{"compound": "rocksalt SmTe", "system": "4f electrons not frozen in the core", "method": "r²SCANh", "net magnetic moment μ [μB/atom]": 3.00}